Calculated properties

According to r²SCAN on HSE06 geometries, a zirconium vacancy in baddeleyite (zirconium oxide) (charge -3, spin 1/2, about C1 symmetry, nucleus: Zr with 7 O at 2.04 to 2.29 Å, 2.06 Å from the atom with the most spin) (remark: this charge is never the stable one; the isotropic part is numerically unsure by about 3 MHz; the isotropic part lacks core polarization; in a test radical the isotropic part was over 25% off the all-electron value) has an isotropic hyperfine parameter a for zirconium-91 of 9.95 MHz.